r2SCAN+rVV10 run on amorphous SiO2 with 4.1 OH/nm², reaction O-H* + SiMe3(NC4H8) → O-SiMe2(NC4H8)* + CH4 (first ligand exchange), 1.45 nm² surface cell (remark: one patch of a glass that a learned potential made; the reference surface relaxed to a lower form) finished: d(H–C) at the TS (bond formed) = 1.27 Å, d(Si–O) at the TS (bond formed) = 3.19 Å, TS bond length of the O–H bond that is cleaved = 1.41 Å, TS bond length of the Si–C bond that is cleaved = 2.11 Å, lower-bound estimate of the transition structure's imaginary frequency = 683 cm⁻¹